Calculated properties

| crystal | space group | case | theory | remark | result |
|---|---|---|---|---|---|
| hydroxylated α-cristobalite SiO₂(101) with 4.9 single silanols per nm² | - | reaction O-SiH(NMe2)2* + H2O + H2O → O-SiH(NMe2)(OH)* + HNMe2 + H2O (co-reactant's ligand exchange; following O-H* + SiH(NMe2)3 → O-SiH(NMe2)2* + HNMe2; the grafted Si is bonded to one O of the surface), 1.63 nm² simulation cell | RPBE//r2SCAN+rVV10 | r2SCAN+rVV10 missed its lab check on barriers | activation barrier relative to the adsorbed state 1.25 eV; energy of the transition state above the separated reactants 0.62 eV; reverse activation energy from the adsorbed products 1.17 eV; overall energy barrier including desorption (largest rise from any state to a later one) 1.25 eV |
| rock salt-type GaN:Mg,Zr (16.7% Mg, 16.7% Zr, relative to all cations) | - | zero stress, one Ga₃₂Mg₈Zr₈N₄₈ special quasirandom structure (SQS) | r2SCAN+rVV10 | - | ECN(Ga) 5.8; average length of bonds to Ga 2.127 angstrom; ECN(Zr) 5.9; average length of bonds to Zr 2.188 angstrom; ECN(Mg) 5.8; average length of bonds to Mg 2.193 angstrom |
| (101̄0) face of beta-Si₃N₄ bearing 4.5 NH₂ and 4.5 NH species per square nanometre | - | Hf atom (bonded to 4 Cl, and to 2 N of the surface) of intact adsorbed HfCl4, coverage = 0.76/nm2 | HSE06 ΔSCF on r2SCAN+rVV10 geometries | not checked against measurements; less sure for a transition metal in a compound | Hf 4f7/2 BE shift from Hf with 4 bonded Cl neighbors in HfCl₄ vapor -3.14 eV |
| Au | Fm3̄m | free-standing (110) nanofilm (thickness 1.75 nm), 12-atomic-layer-thick film | PBEsol + non-self-consistent spin-orbit coupling on rescaled r2SCAN geometries | - | Fermi-level DOS per atom 0.321 states/(eV atom) |
| gas-phase reaction HfCl4 + Si(NH2)4 → Hf(NH2)Cl3 + SiCl(NH2)3 | - | second reactant: a molecular model of an amino group; surface modeled: silicon nitride | PW6B95-D3(BJ)//ωB97X-D3(BJ) | not checked against measurements; the pair has a much lower bound form, so the molecule may stay on the site instead | ΔHr(T = 298 K) 35.3 kJ mol⁻¹ |
| gas-phase reaction Hf(CH3O)(MeCp)2(CH3) + SiH(NH2)3 → HfH(CH3O)(MeCp)2 + Si(CH3)(NH2)3 | - | second reactant: a molecular model of a hydride on nitride; surface modeled: silicon nitride | transition-state theory with Eckart tunneling on r2SCAN-D4//ωB97X-D3(BJ) | not checked against measurements | log₁₀[k∞(100 °C)/(cm³ molec⁻¹ s⁻¹)] -29.2; log₁₀[k∞(200 °C)/(cm³ molec⁻¹ s⁻¹)] -26.7; log₁₀[k∞(300 °C)/(cm³ molec⁻¹ s⁻¹)] -25.0; log₁₀[k∞(400 °C)/(cm³ molec⁻¹ s⁻¹)] -23.8 |
| the gas-phase dissociative ionization e⁻ + NiHI → NiI + H⁺ + 2 e⁻ | - | - | r2SCAN-D4//ωB97X-D3(BJ) | not checked against measurements; an electronic state is unsure | thermochemical threshold Eth(0 K) 16.18 eV |
| amorphous mixed oxide of indium, gallium and zinc in the atomic proportions 10:1:1 | - | O atom (bonded to 3 In and 1 Ga; 3.76 Å from the defect) at an O vacancy (charge +2; the missing O was bonded to 3 In and 1 Zn; nearest metals Zn at 2.1 Å, In at 2.2 Å, In at 2.3 Å, In at 2.3 Å and Ga at 3.4 Å) | LAK on r2SCAN geometries | such values missed their lab check; a learned potential made the glass | ¹⁷O C_Q -1.24 MHz |
| antipolar Pbca phase of HfO₂ with 6.25% Ti substitution on the cation sublattice | - | coherent with the (001) plane of the polar phase at -3% biaxial strain, in its own most stable orientation, one SQS supercell (Hf₃₀Ti₂O₆₄) | r2SCAN+rVV10 | - | ECN(Ti) 6.4; average length of bonds to Ti 2.038 angstrom; ECN(Hf) 6.8; average length of bonds to Hf 2.125 angstrom; ECN(O) 3.4; average length of bonds to O 2.116 angstrom |
| hafnium oxide (HfO₂) | Pca2₁ | ruthenium hopping between interstitial positions, path: the lowest for long-range travel along one line, charge +1 | HSE06 hybrid DFT | not checked against measurements | barrier height for migration 2.60 eV |
| Ti at the coincidence-site interface formed by Ru(0001) and wurtzite-type AlN(0001̄) with N termination | - | Γ = 1/0.76 atoms/nm², 4:3 interface supercell, twisted by 30°, AlN lattice strained 0.5% and 0.5% | DFT (PBEsol) | the same calculation in r2SCAN missed its lab check; an idealized interface, with no sites tried inside the AlN | Rice-Wang embrittlement energy per solute atom, signed negative for embrittlers and positive for cohesion enhancers, solute ending up on the Ru fracture surface 1.41 eV |
| solution-phase equilibrium C₂H₆O₇P₂²⁻ + [Fe(H₂O)₆]²⁺ ⇌ [Fe(C₂H₆O₇P₂)(H₂O)₄]⁰ + 2 H₂O (solvent: water) | - | ligand, in any protonation state: 1-hydroxyethane-1,1-diphosphonate | ωB97M-V/SMD//B3LYP-D4 with 12 explicit outer waters | this method missed its lab check; the method's mean absolute error on like measurements is 1.8 log units | base-10 logarithm of the binding constant K at 25 °C 6.0; ΔG°_rxn(25 °C) -34.2 kJ mol⁻¹ |
| free-standing (010) slab of polar orthorhombic (Pca21) Hf₀.₅Zr₀.₅O₂ with 6 cation layers | - | polar axis c, Hf and Zr in alternate planes, with 1 × (3 O replaced by 2 N) on each face per 27 Å² cell | r2SCAN+rVV10 | not checked against measurements | average bond length d_avg of N coordinated to 4 metal atoms at the surface with higher E_vac 2.17 angstrom; mean Bader charge on N atoms coordinated to 4 cations on the higher-vacuum-level face -1.72 e; average bond length d_avg of O coordinated to 2 metal atoms at the surface with higher E_vac 2.02 angstrom; mean Bader charge on O atoms coordinated to 2 cations on the higher-vacuum-level face -1.30 e |
| a-Al₂O₃ with a surface OH coverage of 7.2 per nm² | - | MoF6 adsorbed on a full inhibitor layer of butylphosphonic acid (bound by BuPO3H2 + OH* → PC4H10O3* + H2O; 5.4 per nm²), 1.11 nm² periodic slab model | r2SCAN+rVV10 | not checked against measurements; one patch of a glass that a learned potential made; the reference layer relaxed to a lower form; the slab has a lower form | molecular ΔE_ads (negative for binding) -0.39 eV |
| subsurface interstitial H under the Co/Si-terminated CoSi(100) surface | - | the most weakly bound atom of an adsorbed layer of 10.3 H atoms/nm² (8 per cell), with the others left on the surface, most stable site up to 2.15 Å deep | rev-vdW-DF2 | this method missed its lab check on pure metals; metastable, as a structure with two adatoms bonded lies lower; reference state: metastable, as a structure with two adatoms bonded lies lower | E − E(H on surface) 0.92 eV |
| Ge-Sn bond breaking by H2O in the water-solvated GeH₃-SnH₃ cluster model of GeSn | - | neat H₂O, direct path not via an adduct, 3 added explicit H₂O | LC-ωPBE-D3(BJ)/SMD//B3LYP-D4 | this method missed its lab check; the change with temperature is unreliable | log10(k_Eyring/s⁻¹) per bond at 80 °C in pure water -10.5; log10(k_Eyring/s⁻¹) per bond at 160 °C in pure water -7.5 |
| the third intermediate in the aqueous cleavage of the Si-Ge bond of Si(GeH3)F2-GeH3 (a cluster model of SiGe) by F⁻ | - | 3 further explicit waters, etchant at 1 mol/L, associative path; at this point: with the bond broken and a new group on the center | ωB97M-V/SMD//B3LYP-D4 | - | IAO charge on the central Si atom 1.70 e; charge of the departing Ge atom in the intrinsic atomic orbital basis -0.37 e; Wiberg bond order of the new Si–O bond 0.57 |
| In(AsH₃)⁺ + Cl + 2e⁻ channel in electron ionization of gaseous InCl(AsH₃) | - | - | CCSD(T)//ωB97X-D3(BJ) | not checked against measurements | thermochemical threshold Eth(0 K) 9.70 eV |
| wurtzite GaN containing 16.7 at.% boron relative to total cations | - | (0001) film, in-plane biaxial strain -2%, a single quasi-random Ga₄₀B₈N₄₈ configuration | r2SCAN+rVV10 | not checked against measurements | ε⊥^S (static, E ⊥ c) 9.27; ε∥(0) for E ∥ c at fixed strain 11.41 |
| Si–Si bond rupture on H₂O attack in aqueous medium (silicon represented by the cluster SiH₂(OH)–SiH₂SiH₃) | - | 3 additional explicit water molecules, pure water, associative pathway, not the lowest one found | ωB97M-V/C-PCM//B3LYP-D4 | this method missed its lab check | overall free-energy barrier ΔG‡ (25 °C, largest climb from the reactants or any earlier minimum) 108.2 kJ mol⁻¹ |
| dissociation of adsorbed Al(C₂H₅)₃I into adsorbed Al(C₂H₅)₃ and I on the Al/Sc-terminated Al₃Sc(111) surface | - | - | rev-vdW-DF2 | this method missed its lab check | Ea from the adsorbed reactant 0.07 eV |
| Cu | Fm3̄m | interstitial H-H pair, supercell: 108 sites, separation: 5.07 Å, shared host neighbors: none, Cu neighbors of each H: 6 | r2SCAN meta-GGA | - | V_rel(pair) − ΣV_rel(isolated defects) 0.1 Å3; largest displacement among the host lattice atoms 0.04 angstrom; QTAIM atomic charge q(H) -0.28 e; closest H-Cu contact 1.82 angstrom |
| N dangling bond (backed by three Ga) with added F near the interface of Al2O3 on GaN(0001) | - | at a depth of 1.3 Å in GaN, measured from interface 2 between its N face (0001̄) and Al₂O₃ | r2SCAN meta-GGA | one site in one model; the site was built around H, so may be tight; a lower structure may be missing; not checked against measurements | energy gain on capture of a free F atom (positive if bound) without change of the charge state 0 2.53 eV; F binding energy Eb (free-atom reference, EF at the GaN VBM, positive = bound) 2.53 eV |
| cubic InP | F4̄3m | indium self-interstitial, charge +1, atom: P with 5 In at 2.57 to 2.70 Å, 2.7 Å from the defect | PBEsol ΔSCF on r2SCAN geometries | such values missed their lab check, which had only other elements; one k-point can split like atoms by about 0.3 eV | P 2p core-electron binding energy shift (ΔCEBE) relative to the pristine lattice 0.27 eV |